Calculated properties

C6H7NS3 (space group P21/m); rVV10; ΔHf -0.06 eV per atom
Ge1 Pt3 Si2 Ti3 (space group P-6); HSE06 (remark: doubtful: it includes the strain energy of another functional's geometry); ΔHf -1.02 eV per atom
Co2PtAl4 (space group R-3m); PBEsol; ΔHf -0.65 eV per atom
Cu3 Ni1 (space group Pmm2); OFR2; ΔHf 0.03 eV per atom